Simulation summary

| formula | symmetry | case | functional | remark | isotropic ¹⁴N hyperfine coupling a [MHz] | axial ¹⁴N hyperfine coupling b (A∥ = a + 2b) [MHz] | quadrupole coupling eQVzz/h of ¹⁴N [MHz] | net spin on the atom (in its Voronoi cell) [electrons] |
|---|---|---|---|---|---|---|---|---|
| AlN | - | Li–Ga complex (Li_Al–Ga_Al), charge 0, spin 1, about Cs symmetry, nucleus: N with 2 Al at 1.89 Å, 1 Ga at 1.93 Å and 1 Li at 2.27 Å, 3.46 Å from the atom with the most spin | PBEsol on HSE06 geometries | - | 7.06 | 12.2 | 3.28 | 0.542 |
| BN | F-43m | H–O complex (H_i–O_N), charge +1, spin 1/2, about C3v symmetry, nucleus: N with 4 B at 1.51 to 1.57 Å, 2.05 Å from the atom with the most spin, mean of 3 alike | PBEsol on HSE06 geometries | this charge is never the stable one | 0.57 | 2.85 | 0.56 | 0.041 |
| GaN | - | Li–Al complex (Li_Ga–Al_Ga), charge -1, spin 1/2, about C1 symmetry, nucleus: N with 4 Ga at 1.95 to 1.96 Å, 2.99 Å from the atom with the most spin, the lower in isotropic coupling's size of 2 such | PBEsol on HSE06 geometries | - | 2.74 | 2.68 | 0.22 | 0.050 |